Simulation summary

| compound | system | functional | remark | result |
|---|---|---|---|---|
| monoclinic HfO2(-111) after fluorination to a coverage of 18.3 F/nm² | one impact of a neutral 5 eV Cl atom, incident along the normal, aimed at a point 0.1 Å from the highest Hf atom, on a line that passes 0.54 Å from F 1.8 Å above the top and 0.10 Å from Hf at the top, slab at 0 K, depths below the host's highest atom, negative above it | r2SCAN molecular dynamics | the total energy wasn't well conserved; one trajectory, not a mean | slab KE at t = 609.6 fs 1.17 eV |
| p(2×2)-reconstructed Si(100) (initially bare, buckled dimers) after an uptake of 10.2 Cl atoms nm⁻² | one impact of a neutral 50 eV Ar atom, incident along the normal, aimed at a point 0.1 Å from the highest atom, which is Cl, on a line that passes 0.10 Å from Cl 1.0 Å above the top and 1.68 Å from Si at the top, slab at 0 K, depths below the host's highest atom, negative above it | r2SCAN molecular dynamics | one trajectory, not a mean | slab KE at t = 61.7 fs 31.43 eV; slab KE at t = 102.9 fs 18.30 eV; slab KE at t = 144.9 fs 13.38 eV; slab KE at t = 186.9 fs 14.19 eV; slab KE at t = 480.9 fs 11.17 eV |
| a-SiO2 with F (reconstructed) | one impact of a neutral 25 eV Xe atom, incident along the normal, aimed at a point 0.1 Å from the highest Si atom, on a line that passes 0.89 Å from F 0.8 Å above the top and 0.10 Å from Si 0.4 Å below the top, slab at 0 K, depths below the host's highest atom, negative above it | r2SCAN molecular dynamics | the total energy wasn't well conserved; one trajectory, not a mean; a learned potential made the glass | slab KE at t = 554.2 fs 4.25 eV |
| GaN(0001) with 0.75 ML Cl (three per four top-layer Ga atoms) | one impact of a neutral 25 eV Kr atom, incident along the normal, on a line that passes 1.42 Å from Cl 1.8 Å above the top and 0.16 Å from Ga 0.1 Å below the top, slab at 0 K, depths below the host's highest atom, negative above it | r2SCAN molecular dynamics | one trajectory, not a mean | slab KE at t = 1.3 fs 0.00 eV; slab KE at t = 9.8 fs 0.00 eV; slab KE at t = 18.4 fs 0.02 eV; slab KE at t = 27.1 fs 0.44 eV; slab KE at t = 38.2 fs 4.08 eV; slab KE at t = 51.4 fs 5.83 eV |
| rearranged form of amorphous Si3N4 with F and NH | one impact of a neutral 5 eV H atom, incident along the normal, on a line that passes 1.77 Å from H 0.7 Å above the top and 1.30 Å from N at the top, slab at 0 K, depths below the host's highest atom, negative above it | r2SCAN molecular dynamics | one trajectory, not a mean; a learned potential made the glass | slab KE at t = 77.5 fs 0.34 eV |